First-principles data

- XeF2 on GaN(0001), top Ga atoms three-quarters NH2-terminated and one-quarter NH3-terminated, coverage 0.95 per nm², reacted: split into Xe (unbound) and 2 × F (unbound), 2 Xe-F bonds opened: r²SCAN+rVV10 (remark: not checked against measurements; the slab has an unscreened polarization field; other products may be lower) reactive adsorption energy from the gas (negative if exothermic) -3.26 eV
- hexafluorobutadiene adsorbed on hydroxylated monoclinic HfO2(001), with 7.6 bridging OH per nm², coverage 0.95 per nm², reacted: C4HF6 (with H from the surface, on Hf and O): RPBE-D3//r²SCAN+rVV10 (remark: not checked against measurements; other products may be lower) reactive adsorption energy from the gas (negative if exothermic) -0.97 eV
- AlEt3 adsorbed on fluorinated anatase TiO2(101), with 5.2 terminal F and 5.2 bridging F per nm², coverage 0.86 per nm², reacted: split into AlC2H5 (on F) and C4H10 (unbound), 2 Al-C bonds opened and 1 C-C bond formed: rev-vdW-DF2//r²SCAN+rVV10 (remark: not checked against measurements; electrons probably enter the slab's conduction band, so it's sensitive to the cell and method; counts from the monomer, though the vapour can be largely dimers; other products may be lower) reactive adsorption energy from the gas (negative if exothermic) -4.20 eV
- F2 adsorbed on Si(111), with one Cl on each top Si atom, coverage 0.87 per nm², reacted: split into 2 × F (on Si), 1 F-F bond opened: rev-vdW-DF2//r²SCAN+rVV10 (remark: not checked against measurements; other products may be lower) reactive adsorption energy from the gas (negative if exothermic) -5.89 eV